[r²SCAN] Ba2HfTiN4 (P4mm): number of electrons in occupied 2p states per N atom = 4.3, DOS-weighted average of E − E_VBM over occupied N 2p states = -1.97 eV
[r²SCAN] Ag3SI (silver sulfoiodide) (R3): number of electrons in occupied 4d states per Ag atom = 9.9, DOS-weighted average of E − E_VBM over occupied Ag 4d states = -3.30 eV, number of electrons in occupied 3p states per S atom = 4.9, DOS-weighted average of E − E_VBM over occupied S 3p states = -2.96 eV, number of electrons in occupied 5p states per I atom = 5.5, DOS-weighted average of E − E_VBM over occupied I 5p states = -2.47 eV
[r²SCAN] TbCoGe (Pnma): number of electrons in occupied 4p states per Ge atom = 3.1, occupied Ge 4p band center relative to the Fermi level = -2.86 eV
[r²SCAN+rVV10] C10H6N4O4S2 (P21/c): number of electrons in occupied 2p states per C atom = 2.6, DOS-weighted average of E − E_VBM over occupied C 2p states = -5.79 eV, number of electrons in occupied 1s states per H atom = 0.7, DOS-weighted average of E − E_VBM over occupied H 1s states = -6.70 eV, number of electrons in occupied 2p states per O atom = 4.4, DOS-weighted average of E − E_VBM over occupied O 2p states = -4.22 eV